compound  system  method  remark  result
ordinary bond between two Si atoms near the boundary between SiO2 and Si0.75Ge0.25(001) epitaxially strained to Si  1.6 Å into the Si0.75Ge0.25 from interface 1, total charge 0, reaction: Si-Si + H2S → Si-SH + H-Si  r²SCAN+rVV10  one path at one site in one model; an end point may not be fully relaxed; the reactants have a lower arrangement; not checked against measurements  EIS − E(site⁰) − E(H2S, gas) 0.43 eV
Ir(Me-amd)(CO)2* → Ir(CH3NC(CH3)NCH2)(CO)2* + H* on Ir(111) with 6.2 CN nm⁻² preadsorbed  1.61 nm² cell, Me-amd: N,N'-dimethylacetamidinate  rev-vdW-DF2  this method puts whole depositions too far uphill; the layer rearranges into a higher form than its reference, and a lower one may exist; the search may have missed a lower arrangement of the layer  reaction energy for separately adsorbed reactants and products 0.96 eV
4H-SiC(000-1), with one H on each top C atom, after replacing 6.1 H per nm² by I  removal of one surface atom as SiI4(g), 0.98 nm² cell  RPBE//r²SCAN+rVV10  not checked against measurements; an upper bound; on the hexagonally stacked one of this polytype's two terraces  removal energy at the easiest site found, with any ligands taken from the surface 0.95 eV
parallel bilayer of GaSe-type AlTe in AbbA BccB stacking  registry given bottom first, anions in caps  HSE06 on r²SCAN+rVV10 geometries  not checked against measurements  VBM relative to the vacuum level above (at 0.12 of the way from Γ to K) -5.476 eV; layer 1 contribution to the VBM (layers counted from the bottom) 49 %; layer 2 contribution to the VBM (layers counted from the bottom) 51 %; EC(M) − E_vac,top -3.477 eV; layer-resolved CBM weight (layer 1, numbered bottom to top) 54 %; layer-resolved CBM weight (layer 2, numbered bottom to top) 46 %
gaseous CuCl(NMe3)  name: chloro(trimethylamine)copper  r²SCAN-D4//ωB97X-D3(BJ)  not checked against measurements; the ion is at best metastable; a dipole-bound anion wouldn't show in this basis  AEA (anion consists of loosely bound fragments) -0.32 eV
aqueous-phase reaction between H2O2 and SnF3(OSi(OH)3) producing SnF3(OOH) and Si(OH)4  solutes in molecular (undissociated) form, 1 M in pure water, implicit solvation only  ωB97M-V/C-PCM//B3LYP-D4  checked against only a few measurements  ΔG at 25 °C 26.9 kJ/mol
gas-phase dissociation Ti(NHtBu)(OMe)3⁻ → Ti(NHtBu)(OMe)2 + OCH3⁻  -  ωB97M-V//ωB97X-D3(BJ)  not checked against measurements  E_diss at 0 K 3.01 eV
amorphous In-Ga-Zn-O (In:Ga:Zn = 1:3:2)  O vacancy with one H 4.2 Å away (charge 0; as H on metal; the missing O was bonded to 2 In and 1 Ga; the metals nearest to the vacant site are Ga at 1.9 Å, Zn at 1.9 Å, Zn at 2.3 Å, In at 3.1 Å and Ga at 3.8 Å)  LAK on r²SCAN geometries  not checked against measurements; a learned potential made the glass; this form is never the stable one in HSE06  standard deviation of the complete electron paramagnetic resonance line shape from hyperfine coupling to indium, gallium and hydrogen nuclei 24.6 mT; residual In, Ga and H hyperfine-induced ESR width without the dominant nucleus (SD of the full spectrum about its centre) 9.3 mT; spin participation number divided by the number of atoms in the cell (N ≈ 170) 0.053
bilayer of MoSiGeN4 (N-Si-N-Mo-N-Ge-N from the bottom) sliding from AbBcBbA BcCaCcB to AbBcBbA CaAbAaC stacking  registry given bottom first, anions in caps  LDA  not checked against measurements  in-plane lattice constant held at the single-layer value 2.927 Å; change in the electrostatic potential rise from the vacuum below to the vacuum above -261.8 mV; switchable out-of-plane polarization P_2D (half the absolute change in dipole per area) 1.159 pC/m; sliding barrier (out of AbBcBbA CaAbAaC stacking) 15.13 meV per unit cell; sliding barrier per area (out of AbBcBbA CaAbAaC stacking) 2.038 meV/Å²; sliding barrier (out of AbBcBbA BcCaCcB stacking) 8.73 meV per unit cell
CFO on the (0001) surface of ruthenium precovered with 9.8 oxygen atoms per nm²  supercell area of 1.02 nm²  RPBE//rev-vdW-DF2  the same calculation in rev-vdW-DF2 missed its lab check on clean surfaces  ΔEf [H2O(g)/CH4(g)/HF(g)/H2(g) reference] 2.97 eV
Ge  substitutional lead impurity, charge-neutral  PBEsol (partly with r²SCAN force constants) + T-matrix  not checked against measurements; the host's gap nearly or wholly closes in this functional  lowest phonon resonance frequency (sharp or broad resonance) in the scattering phase shifts 1.4 THz
amorphous InZnO_x (In/Zn = 1/1)  In atom (bonded to 5 O at 2.08 to 2.20 Å), pristine, quenched model 6  r²SCAN  such values missed their lab check, which had only other elements; a learned potential made the glass; the sign means little, as η is near 1  C_Q(¹¹⁵In) 145 MHz; EFG tensor asymmetry 0.92